{"compound": "ScGaO3", "space_group": "C2/c", "method": "LDA", "remark": "doubtful: it includes the strain energy of another functional's geometry", "formation energy [eV/atom]": -2.82}
{"compound": "MgCdMn2O4", "space_group": "No. 6", "method": "PBEsol", "formation energy [eV/atom]": -1.54}
{"compound": "PbWSe4", "space_group": "No. 10", "method": "r2SCAN+rVV10", "remark": "doubtful: it includes the strain energy of another functional's geometry", "formation energy [eV/atom]": -0.29}
{"compound": "LaCo2GeSi", "space_group": "No. 107", "method": "MACE-MPA-0 (machine-learned potential)", "formation energy [eV/atom]": -0.67}
{"compound": "Hf3Zr2CN4", "space_group": "R3m", "method": "PBE", "formation energy [eV/atom]": -1.62}
{"compound": "HfTeF2", "space_group": "No. 123", "method": "PBEsol", "formation energy [eV/atom]": -2.47}
{"compound": "RhCo", "space_group": "No. 164", "method": "PW91", "remark": "doubtful: it includes the strain energy of another functional's geometry", "formation energy [eV/atom]": 0.05}
{"compound": "Gd2RhGa8", "space_group": "No. 123", "method": "PBE+U", "formation energy [eV/atom]": -0.54}
{"compound": "WO3", "space_group": "No. 221", "method": "PBE", "formation energy [eV/atom]": -2.11, "lab value": "formation enthalpy = -2.18 eV/atom (ReO3 type)"}
{"compound": "ScGaN2", "space_group": "No. 123", "method": "PET-OMAD-S (machine-learned potential)", "formation energy [eV/atom]": -1.05}
{"compound": "Hf2SnO6", "space_group": "P-3m1", "method": "PBE", "remark": "doubtful: it includes the strain energy of another functional's geometry", "formation energy [eV/atom]": -2.68}
{"compound": "SnGeSi10", "space_group": "Cm", "method": "PBEsol", "formation energy [eV/atom]": 0.06}
{"compound": "InAl2BSb4", "space_group": "P3m1", "method": "PET-MAD-S 1.6 (machine-learned potential)", "formation energy [eV/atom]": 0.07}
{"compound": "AgCuGa2Se4", "space_group": "No. 82", "method": "PBE+D3(BJ)", "remark": "doubtful: it includes the strain energy of another functional's geometry", "formation energy [eV/atom]": -0.40}
{"compound": "WSSe", "system": "freestanding sheet", "method": "r2SCAN", "remark": "doubtful: it includes the strain energy of another functional's geometry", "formation energy [eV/atom]": -0.73}
{"compound": "GeSi3", "space_group": "Fmm2", "method": "PBE", "formation energy [eV/atom]": 0.11}
{"compound": "Ga3N2P", "space_group": "No. 44", "method": "PET-OMat-S (machine-learned potential)", "formation energy [eV/atom]": -0.33}
{"compound": "CuF", "space_group": "F-43m", "method": "LAK", "remark": "doubtful: it includes the strain energy of another functional's geometry", "formation energy [eV/atom]": -1.23}
{"compound": "YMn4Cu3O12", "space_group": "Im-3", "method": "PBE+U", "formation energy [eV/atom]": -1.84}
{"compound": "NaSbOSe", "space_group": "R3m", "method": "WC", "formation energy [eV/atom]": -0.94}
{"compound": "RuCoNiAl6", "space_group": "No. 164", "system": "P-3m1 order with 0% unlike pairs", "method": "PET-OMat-S (machine-learned potential)", "formation energy [eV/atom]": -0.35}
{"compound": "Li2HgSiTe4", "space_group": "No. 121", "method": "PBE", "remark": "doubtful: it includes the strain energy of another functional's geometry", "formation energy [eV/atom]": -0.46}
{"compound": "YAuCu4", "space_group": "No. 216", "method": "SevenNet-l3i5 (machine-learned potential)", "formation energy [eV/atom]": -0.34}
{"compound": "In2Ga3P4As", "space_group": "Imm2", "method": "PBE", "formation energy [eV/atom]": -0.31}